{"formula": "Fr2TeAt6", "sg": "Fm-3m", "xc": "r²SCAN+rVV10", "theoretical density [g/cm³]": 7.04, "energy relative to competing phases [meV/atom]": -53}
{"formula": "C2CsN2RbS2", "sg": "P1", "xc": "r2SCAN", "theoretical density [g/cm³]": 2.68, "energy of cohesion [eV/atom]": 4.54}
{"formula": "CaFLiO", "sg": "P4/nmm", "xc": "r2SCAN", "theoretical density [g/cm³]": 3.08, "energy of cohesion [eV/atom]": 4.78}
{"formula": "2H-NiO3Sr", "xc": "PBEsol", "theoretical density [g/cm³]": 5.53}
{"formula": "BrCl2Y2", "sg": "C2/m", "xc": "r²SCAN+rVV10", "theoretical density [g/cm³]": 4.12, "energy relative to competing phases [meV/atom]": 10, "energy of cohesion [eV/atom]": 4.64}
{"formula": "NaCuZrSe3", "sg": "Pnma", "xc": "r2SCAN", "theoretical density [g/cm³]": 5.09, "energy relative to competing phases [meV/atom]": -25, "energy of cohesion [eV/atom]": 4.29}
{"formula": "LiCuS", "sg": "P63/mmc", "xc": "r²SCAN+rVV10", "theoretical density [g/cm³]": 3.92, "energy of cohesion [eV/atom]": 3.73}
{"formula": "CaIrN", "sg": "P213", "xc": "PBE", "theoretical density [g/cm³]": 8.99, "energy relative to competing phases [meV/atom]": 345, "energy of cohesion [eV/atom]": 5.04, "density of states at the Fermi level [per eV per atom]": 0.31}
{"formula": "ClGa4La2Y", "sg": "I4/mcm", "xc": "PBE", "theoretical density [g/cm³]": 6.16, "energy relative to competing phases [meV/atom]": 10, "energy of cohesion [eV/atom]": 4.06, "density of states at the Fermi level [per eV per atom]": 0.35}
{"formula": "CaN3NbSr2", "sg": "P21/m", "xc": "r2SCAN", "theoretical density [g/cm³]": 4.32, "energy relative to competing phases [meV/atom]": 54, "energy of cohesion [eV/atom]": 4.88}
{"formula": "K2MnO6Te", "sg": "P-6m2", "xc": "r²SCAN+U", "theoretical density [g/cm³]": 4.50, "energy relative to competing phases [meV/atom]": 42}
{"formula": "C2Cl2Sc2Zr", "sg": "R-3m", "xc": "r²SCAN+rVV10", "theoretical density [g/cm³]": 3.98, "energy relative to competing phases [meV/atom]": 21, "energy of cohesion [eV/atom]": 6.25}
{"formula": "Al4(PO4)3(OH)3", "sg": "C2/c", "xc": "r2SCAN", "theoretical density [g/cm³]": 3.09, "energy relative to competing phases [meV/atom]": -2, "energy of cohesion [eV/atom]": 5.56, "experiment": "density = 3.1 g/cm³ (trolleite, natural mineral, minor Fe and Ca)"}
{"formula": "Br3Rb", "sg": "Pnma", "xc": "r²SCAN+rVV10", "theoretical density [g/cm³]": 3.97, "energy of cohesion [eV/atom]": 2.38}
{"formula": "Cs2SbICl6", "sg": "Fm-3m", "xc": "r²SCAN+rVV10", "theoretical density [g/cm³]": 3.29, "energy relative to competing phases [meV/atom]": 126, "energy of cohesion [eV/atom]": 2.77}
{"formula": "B2Be2Mn", "sg": "Immm", "xc": "r2SCAN", "theoretical density [g/cm³]": 3.94, "energy relative to competing phases [meV/atom]": 267, "energy of cohesion [eV/atom]": 4.62, "density of states at the Fermi level [per eV per atom]": 0.20}
{"formula": "GeLi4O4", "sg": "P-1", "xc": "r2SCAN", "theoretical density [g/cm³]": 3.10, "energy relative to competing phases [meV/atom]": 23, "energy of cohesion [eV/atom]": 4.52}
{"formula": "Cd4La3Mg4", "sg": "R-3m", "xc": "r2SCAN", "theoretical density [g/cm³]": 5.49, "energy of cohesion [eV/atom]": 2.33, "density of states at the Fermi level [per eV per atom]": 0.417}
{"formula": "Cu2MnSnTe4", "sg": "I-42m", "xc": "r2SCAN", "theoretical density [g/cm³]": 5.73, "energy relative to competing phases [meV/atom]": 14, "energy of cohesion [eV/atom]": 3.19}
{"formula": "Re2Ir", "sg": "Pnma", "xc": "r2SCAN", "theoretical density [g/cm³]": 21.67, "energy relative to competing phases [meV/atom]": 28, "energy of cohesion [eV/atom]": 7.64, "density of states at the Fermi level [per eV per atom]": 0.56}
{"formula": "O2Pd", "sg": "Pnnm", "xc": "r2SCAN", "theoretical density [g/cm³]": 7.33, "energy of cohesion [eV/atom]": 3.71, "experiment": "O2Pd (rutile, P42/mnm): density = 7.44 g/cm³ (powder, pycnometric)"}
{"formula": "LiPrTiO4", "sg": "P4/nmm", "xc": "r2SCAN", "theoretical density [g/cm³]": 5.10, "energy relative to competing phases [meV/atom]": 11}
{"formula": "EuMo2NaO8", "sg": "I-4m2", "xc": "r2SCAN", "theoretical density [g/cm³]": 4.59, "energy relative to competing phases [meV/atom]": 52, "energy of cohesion [eV/atom]": 5.53}
{"formula": "α-Sr2VO4", "sg": "I4/mmm", "xc": "PBE", "theoretical density [g/cm³]": 5.17, "energy relative to competing phases [meV/atom]": 6, "energy of cohesion [eV/atom]": 5.77, "density of states at the Fermi level [per eV per atom]": 0.32}